Calculated properties

ordered Mg$_{0.5}$Zn$_{0.5}$Se (space group P-4m2, #115), C at an interstitial site, alloy with ordered site occupancies / DD-RSH-CAM (remark: this charge state isn't settled) / shortest C–Se bond length, q = +3 1.89 angstrom / shortest C–Zn bond length, q = +1 1.92 angstrom / shortest C–Se bond length, q = 0 1.83 angstrom / shortest C–Se bond length, q = -1 1.91 angstrom / shortest C–Zn bond length, q = -2 1.93 angstrom